Computed values

At the DFT-r2SCAN level, In2Li3Se4F [P21, no. 4] shows a magnetic moment of 0.00 μ_B/atom.
According to DFT-r2SCAN, Cu2Ga5O2N [P2/m] (no spin) has a volumetric mass density of 6.10 g cm⁻³, a cohesive energy E_c of 4.05 eV per atom and a density of states at the Fermi level of 0.113 per eV per atom.
At the r2SCAN+rVV10 level, RhAs4 [P21/m, no. 11] shows a magnetic moment of 0.00 μ_B/atom.
According to DFT-r2SCAN, NbSrO2 [P-1, no. 2] has a volumetric mass density of 5.51 g cm⁻³, a cohesive energy E_c of 6.10 eV per atom and a density of states at the Fermi level of 0.142 per eV per atom.